Calculated properties

[ωB97M-V//r2SCAN+rVV10] amorphous SiO2 surface with 4.1 OH nm⁻², etch step (*O)3Si(OH) + HF(g) → (*O)2SiF(OH) + *OH (HF breaking the Si-O back bond, with a neighbouring group of the surface as the proton's relay), Si site, starting Si-O bonds (Å): 1.60, 1.63, 1.64, 1.64, cell 1.45 nm² (remark: r2SCAN+rVV10 missed its lab check on barriers; a higher saddle may lie on the way; a lower path may exist; one patch of a glass that a learned potential made; one site of one small amorphous model; the saddle covers only a later part of the step; the surface is metastable, as it has a lower form): ΔE‡ relative to the adsorbed state = 2.41 eV, ΔETS (relative to the separated reactants) = 1.82 eV